## Zn2AlO2N [Cmc21], point defect Ru_Al
the study of a defect (r2SCAN, against HSE06's band edges, with one trapped carrier's self-interaction removed) results
defect's formation energy in mid-gap, under the growth that favours it: 3.95 eV

## InSiTe3 [P-31m]
evGW0 results
calculated band gap: 1.12 eV

## antimony trisulfide [Pnma]
the study of doping limits (r2SCAN+rVV10, against HSE06's band edges) results
n-type doping limit below the conduction-band bottom: 0.52 eV
p-type doping limit above the valence-band top: 0.28 eV
higher doping limit: 0.52 eV

## Dy5S4 [R-3m]
DFT (r2SCAN) results
bulk modulus: 88 GPa

## YMgGa [P-62m]
DFT (r2SCAN) results
energy of the cheapest swap of two unlike atoms: 1.18 eV

## Mg3Ga2S6 [R-3m]
r2SCAN+rVV10, harmonic results
lowest optical phonon at Γ (negative if imaginary) by r2SCAN: 39 cm⁻¹
highest phonon at Γ without the LO shift by r2SCAN: 473 cm⁻¹
lowest phonon among the waves that double the cell (negative if imaginary) by r2SCAN: 17 cm⁻¹
most imaginary phonon (negative, or 0 if there is none) by r2SCAN: 0 cm⁻¹
top of the phonon spectrum by r2SCAN: 473 cm⁻¹
mean phonon frequency by r2SCAN: 234 cm⁻¹

## Cu4Ag(110) surface [I4/m]
DFT (r2SCAN) results
work function: 4.17 eV

## In3PS3(010) surface [Pmn21], slab: large
r2SCAN+rVV10 results
adsorption energy of CO by the try's functional: -0.42 eV